Computed values

crystal; space group; case; method; remark; result
amorphous indium gallium zinc oxide with an atomic ratio of In:Ga:Zn = 1:1:2; -; "O atom (bonded to 1 In, 1 Ga and 1 Zn; 3.04 Å from the defect) at an O vacancy holding one H (charge -1; as H on metal; the missing O was bonded to 1 In and 2 Zn; nearest metals Zn at 1.9 Å, Zn at 2.3 Å, Zn at 2.9 Å, In at 2.9 Å and Zn at 3.3 Å)"; r2SCAN; "such values missed their lab check; a learned potential made the glass; it may ionize in a larger cell; metals trap two of the electrons, and in HSE06 such forms are almost never as stable as charge +1; includes a lasting rearrangement of the glass"; "electric quadrupole coupling constant C_Q of the O-17 nucleus -2.82 MHz; ηQ 0.89"
Mg at the Cu(111)/β-Si₃N₄(0001) coincidence interface; -; interfacial solute density of one atom per 0.50 nm², 9:1 surface cells in coincidence at 0°, Si₃N₄ side strained by -0.3% and -0.3%; r2SCAN; "not checked against measurements; an idealized interface, with no sites tried inside the Si3N4; the conductor would break within itself first; the fracture surfaces are metastable; includes a transfer of charge that parted faces wouldn't have"; solute free-surface segregation energy, Si₃N₄ fracture surface vs bulk Cu substitutional site (negative if favourable) -1.50 eV
a-Al₂O₃ with an OH site density of 7.2 sites/nm²; -; "reaction Mo(CO)6 → Mo(CO)5* + CO at a full inhibitor layer of ethanol (bound by EtOH + OH* → C2H5O* + H2O; 5.4 per nm²), less one molecule per cell,, 1.11 nm² supercell"; ωB97M-V//r2SCAN+rVV10; "not checked against measurements; one patch of a glass that a learned potential made; the separated products may be too high; the slab has a lower form"; energy of the separated products relative to the separated reactants 2.02 eV
diamond cubic silicon; Fd3̄m, no. 227; Auᵢ center, total magnetic moment 1 μB for q = 0 and 0 μB for q = -1, metastable configuration at q = 0; HSE06; "one charge is never the lowest (negative U); other motions may carry the capture; the carrier changes its orbital on the way; one vibration describes it poorly; from an extrapolated curve; such barriers missed their lab check, and real ones can be far lower"; activation barrier for capture of a hole at charge -1, Marcus model 0.00 eV
reaction Co(Me-amd)2* + O* → Co(CH3NC(CH3)NCH2)(Me-amd)* + OH* on Co(0001); -; Me-amd: N,N'-dimethylacetamidinate; harmonic transition-state theory on r2SCAN+rVV10//rev-vdW-DF2; "the same calculation in rev-vdW-DF2 missed its lab check on barriers; its magnetic state may differ from rev-vdW-DF2's"; "log10 of the site-normalized forward rate constant in s⁻¹ at unit coverages, 200 °C 4.2; log10 of the site-normalized forward rate constant in s⁻¹ at unit coverages, 300 °C 5.8; log10 of the site-normalized forward rate constant in s⁻¹ at unit coverages, 400 °C 7.0; log10 of the backward rate constant in site⁻¹ s⁻¹ at 300 °C and unit coverages 7.7"
amorphous indium gallium zinc oxide with an atomic ratio of In:Ga:Zn = 4:2:3; -; "13 O atoms (those within 4 Å of the defect) at an O vacancy holding one H (charge +1; as H on metal; the missing O was bonded to 3 In and 1 Zn; nearest metals In at 2.1 Å, In at 2.3 Å, Zn at 2.3 Å, In at 2.4 Å and Zn at 3.2 Å)"; r2SCAN; "not checked against measurements; a learned potential made the glass; without the cell's charged background, about 0.2 eV higher per unit of positive charge"; site-averaged initial-state O 1s CLBE shift relative to the same sites without the defect 0.18 eV
homogeneous gas-phase protolytic reaction between Pt(CH₂CHCH₂)₂ and HCOOH producing Pt(CH₂CHCH₂)(HCOO) and CH₃CHCH₂; -; -; transition-state theory with Eckart tunneling on ωB97M-V//ωB97X-D3(BJ); "this method missed its lab check on rates; part of the path wasn't followed, so the barrier may be higher"; "common logarithm of the limiting high-pressure reaction probability per collision at 100 °C -12.6; common logarithm of the limiting high-pressure reaction probability per collision at 200 °C -11.2; common logarithm of the limiting high-pressure reaction probability per collision at 300 °C -10.1; common logarithm of the limiting high-pressure reaction probability per collision at 400 °C -9.4"
4H-silicon carbide; -; Ge_Si center, 4H, hexagonal silicon site, neutral charge state, defect density 1e20 cm⁻³; PBEsol (partly with r2SCAN force constants) + T-matrix and Boltzmann transport; the same calculation in r2SCAN missed its lab check; "average phonon-defect scattering rate at 2 THz 0.26 ns⁻¹; average phonon-defect scattering rate at 3 THz 1.8 ns⁻¹; average phonon-defect scattering rate at 4 THz 9.4 ns⁻¹; average phonon-defect scattering rate at 6 THz 220 ns⁻¹; average phonon-defect scattering rate at 8 THz 84 ns⁻¹; average phonon-defect scattering rate at 12 THz 52 ns⁻¹"
*CH₃CH → *CH₂CH + *H on t-WSi₂(112) (tetragonal phase, Si-terminated); -; -; harmonic transition-state theory on rev-vdW-DF2; "this method missed its lab check on barriers; the surface itself rearranges"; "base-10 logarithm of the forward reaction rate constant in s⁻¹ at 200 °C 2.3; base-10 logarithm of the forward reaction rate constant in s⁻¹ at 300 °C 4.2; base-10 logarithm of the forward reaction rate constant in s⁻¹ at 400 °C 5.5"
(111) twin boundary of C54-type TiSi₂; -; cell setting with a < b < c; r2SCAN; -; radius of the largest sphere that contains no nucleus 1.95 Å
a-SiO₂ with an OH site density of 4.1 sites/nm²; -; full inhibitor layer of hexafluoroacetylacetone (enol) (bound by Hhfac + OH* → C5HO2F6* + H2O), 2.8 molecules per nm² in a 1.45 nm² surface cell; optB88-vdW//r2SCAN+rVV10; "r2SCAN+rVV10 missed its lab check on layers' densities and losses; one patch of a glass that a learned potential made; the full layer is unfavourable at 200 °C and 100 Pa; the slab has a lower form; this layer may not form"; "mean ΔEr per molecule 0.07 eV; reaction energy of putting back the most weakly held molecule 0.25 eV"
C (carbon); P6₃/mmc, no. 194; graphite-type structure, (0001)[21̄1̄0] shear, all other stress components relaxed; r2SCAN+rVV10; -; "change in volume when sheared to 10.9% strain 0.5 %; change in volume when sheared to 11.4% strain 0.6 %; change in volume when sheared to 12.2% strain 0.6 %; change in volume when sheared to 14% strain 0.7 %; change in volume when sheared to 17.5% strain 0.9 %"
YPtSn; Pnma; r2SCAN structure, axes b < a < c; r2SCAN with spin–orbit coupling + Boltzmann transport with a constant mean free path; not checked against measurements; "transverse orbital magnetoresistance ratio averaged over three axes for field times mean free path of 100 T nm 3.2 %; transverse orbital magnetoresistance ratio averaged over three axes for field times mean free path of 1000 T nm 81 %; orbital Δρ/ρ (B ∥ I, three-axis average, Bℓ = 100 T nm) 1.3 %; orbital Δρ/ρ (B ∥ I, three-axis average, Bℓ = 1000 T nm) 22 %"
the gas-phase dissociation AlMe2(SiH3)⁻ → AlMe(SiH3) + CH3⁻; -; -; ωB97M-V//ωB97X-D3(BJ); not checked against measurements; dissociation energy at 0 K 3.83 eV
O/Al₃Ti(110) (Al-terminated surface); -; weakest-bound O at 5.7 atoms/nm² (4/cell), most stable site, others still adsorbed; rev-vdW-DF2; metastable, as a structure with another adatom moved lies lower; "height of O relative to the top atomic plane of the clean surface 0.50 Å; r(O–nearest Al) 1.80 Å; d(O–O) to the nearest other atom of the adlayer 2.73 Å; Bader effective charge of O -1.73 e"
the gas-phase abstraction ReCl5 + H → ReCl4 + HCl; -; -; ωB97M-V//ωB97X-D3(BJ); -; "κ_Eck at 100 °C for the highest-lying TS 990; κ_Eck at 200 °C for the highest-lying TS 120; κ_Eck at 300 °C for the highest-lying TS 34; κ_Eck at 400 °C for the highest-lying TS 15"
gaseous Rh(hfac)(C2H4)2⁻; -; doublet, anion of: bis(ethylene)(hexafluoroacetylacetonato)rhodium; ωB97X-D3(BJ); -; "Hirshfeld charge on Rh 0.43 e; Hirshfeld charge on the hexafluoroacetylacetonato ligand -1.08 e; Hirshfeld charge on each ethylene ligand -0.17 e; Hirshfeld atomic spin population of rhodium 0.01; Hirshfeld spin population on the hexafluoroacetylacetonato ligand 0.98; Hirshfeld spin population on each ethylene ligand 0.00"
3-layer stack of GaS in AbbA BccB AbbA stacking; -; stacking sequence read from the bottom up, capital letters denote anions; optB86b-vdW; not checked against measurements; "a (fixed at the monolayer value) 3.592 Å; binding energy per interface between layers 19.22 meV/Å²; electrostatic potential step Δφ across the slab (vacuum above minus below) 0.0 mV; out-of-plane dipole moment per unit area P_2D (positive upward) 0.000 pC/m"
polar orthorhombic hafnia; Pca2₁, no. 29; Niᵢ migration, path: the lowest for long-range travel along one line, charge 0; r2SCAN; not checked against measurements; "diffusion barrier at -1.5% volume change under isotropic (hydrostatic) strain 1.022 eV; diffusion barrier at +1.5% volume change under isotropic (hydrostatic) strain 0.849 eV; migration energy at +2% biaxial strain in the (001) plane 0.674 eV; hopping barrier at ε = -1% under uniaxial stress σ ∥ [100] 1.016 eV; hopping barrier at ε = +1% under uniaxial stress σ ∥ [100] 0.863 eV"
gaseous borazine⁺; -; doublet, cation of: borazine; ωB97X-D3(BJ); -; "B–H bond length 1.183 Å; r_min(B–N bond) 1.390 Å; r_max(B–N) 1.520 Å; r_min(N–H bond) 1.013 Å; r_max(N–H) 1.022 Å"
amorphous indium gallium zinc oxide with an atomic ratio of In:Ga:Zn = 2:1:2; -; "In atom (neighbours O at 2.05, 2.19, 2.21, 2.31 and 2.49 Å; H at 1.84 Å; nearest metal In at 2.94 Å; 1.84 Å from the defect) at an O vacancy holding one H (charge -1; as H on metal; the missing O was bonded to 2 In and 2 Zn; nearest metals In at 2.2 Å, In at 2.2 Å, Zn at 2.5 Å, Zn at 2.9 Å and Zn at 3.0 Å)"; r2SCAN ΔSCF; "not checked against measurements; a learned potential made the glass; it may ionize in a larger cell; metals trap two of the electrons, and in HSE06 such forms are almost never as stable as charge +1; includes a lasting rearrangement of the glass; without the cell's charged background, about 0.2 eV higher per unit of positive charge"; In 3d core-level binding energy shift relative to the In average in the defect-free film -0.20 eV
an isolated pair of neutral Ta and Bi atoms; -; lowest electronic state found, the interaction energy over the bare nuclei's repulsion; scalar-relativistic r2SCAN; not checked against measurements; "Coulomb screening factor for atoms 0.45 Å apart 0.0411; Coulomb screening factor for atoms 0.5 Å apart 0.0318; Coulomb screening factor for atoms 0.6 Å apart 0.0197; Coulomb screening factor for atoms 0.7 Å apart 0.0128; Coulomb screening factor for atoms 0.8 Å apart 0.00851; Coulomb screening factor for atoms 0.9 Å apart 0.00580"
aluminum vacancy at a C15-structured Al₂La surface with (100) orientation and an outermost La layer; -; lowest-energy termination, no surface reconstruction; PBEsol; "the same calculation in r2SCAN missed its lab check on pure metals' adatoms; its lowest form is La vacancy plus La on Al's site; this ideal face wouldn't be stable in equilibrium"; "barrier height for defect migration along the faster of two perpendicular surface axes 0.88 eV; activation energy of diffusion, formation plus migration (along the faster of two perpendicular surface axes, stoichiometric crystal at 300 °C) 1.27 eV; migration barrier counted from the lowest metastable state on its path (along the faster of two perpendicular surface axes) 0.57 eV; hopping barrier in the slower of two perpendicular in-plane directions 1.88 eV; activation energy of diffusion, formation plus migration (along the slower of two perpendicular surface axes, stoichiometric crystal at 300 °C) 2.27 eV; migration barrier counted from the lowest metastable state on its path (along the slower of two perpendicular surface axes) 1.57 eV"
amorphous In-Zn oxide (In:Zn = 5:1); -; "O atom (bonded to 1 In and 2 Zn; 3.73 Å from the defect) at an O vacancy (charge 0; the missing O was bonded to 1 In and 2 Zn; nearest metals In at 1.7 Å, Zn at 1.7 Å, Zn at 2.6 Å, In at 3.5 Å and In at 3.6 Å)"; HSE06 on r2SCAN geometries; "such values missed their lab check; a learned potential made the glass"; electric quadrupole coupling constant C_Q of the O-17 nucleus 4.98 MHz